First-principles data

formula, symmetry, system, method, remark, result
Heusler ScNi2Sn, Fm-3m, -, r2SCAN + Boltzmann transport with electron-phonon scattering, this method missed its lab check on Hall coefficients for a constant mean free path, ordinary weak-field Hall coefficient at 295 K (negative if electron-like) 5.93 ×10⁻¹⁰ m³/C; phonon-limited Hall mobility at 295 K 14 cm²/(V s)
Hf₂Ga, I4/mcm, structure optimized with r2SCAN, r2SCAN + SOC + Boltzmann transport with a constant relaxation time, the same calculation in r2SCAN missed its lab check on Hall coefficients for a constant mean free path, ordinary weak-field Hall coefficient at 295 K (negative if electron-like) (field along a) 1.19 ×10⁻¹⁰ m³/C; ordinary weak-field Hall coefficient at 295 K (negative if electron-like) (field along c) 5.99 ×10⁻¹⁰ m³/C; ordinary weak-field Hall coefficient at 295 K (negative if electron-like) (averaged over directions) 2.79 ×10⁻¹⁰ m³/C
Ca₄Ni₄Ge₃, Cmcm, "r²SCAN geometry, a < b < c setting", r2SCAN + Boltzmann transport with a constant relaxation time, this method missed its lab check on Hall coefficients for a constant mean free path; so anisotropic that a polycrystal's value can lie far from the mean, ordinary weak-field Hall coefficient at 295 K (negative if electron-like) (field along a) -15.8 ×10⁻¹⁰ m³/C; ordinary weak-field Hall coefficient at 295 K (negative if electron-like) (field along b) 1.94 ×10⁻¹⁰ m³/C; ordinary weak-field Hall coefficient at 295 K (negative if electron-like) (field along c) 0.934 ×10⁻¹⁰ m³/C; ordinary weak-field Hall coefficient at 295 K (negative if electron-like) (averaged over directions) -4.30 ×10⁻¹⁰ m³/C
Y₂Pd₂In, P4/mbm, structure optimized with r2SCAN, HSE06 + Boltzmann transport with a constant mean free path, the same calculation in r2SCAN missed its lab check; a component's sign depends on the scattering that is assumed, ordinary weak-field Hall coefficient at 295 K (negative if electron-like) (field along a) 2.65 ×10⁻¹⁰ m³/C; ordinary weak-field Hall coefficient at 295 K (negative if electron-like) (field along c) -8.39 ×10⁻¹⁰ m³/C; ordinary weak-field Hall coefficient at 295 K (negative if electron-like) (averaged over directions) -1.03 ×10⁻¹⁰ m³/C